Calculated properties

transition-state theory on optB88-vdW//r²SCAN+rVV10 (no better than guessing on published processes) gives the initial uptake of dicarbonyl(cyclopentadienyl)(ethyl)ruthenium after the inhibitor (dimethylamino)trimethylsilane (100 Pa; a layer with a one-molecule gap in each cell wherever it stays) on clean Ru(0001) vs. amorphous SiO2 with 4.1 OH/nm² (at 10 Pa precursor) (remark: r2SCAN+rVV10 missed its lab check on sticking probabilities; first steps on ideal surfaces, not a film's selectivity; one patch of a glass that a learned potential made; the slab has a lower form; this approach missed its lab check on selectivity; uptake on Ru(0001) may be too high; uptake on SiO2 may be too high) a log10 of the uptake rate on Ru(0001) over that on SiO2 (150 °C) of 16.9 and a log10 of the uptake rate on Ru(0001) over that on SiO2 (250 °C) of 14.2.